First-principles data

LaCaNiCu intermetallic [Amm2] by HSE06 => calculated VBM–CBM gap 0.0 eV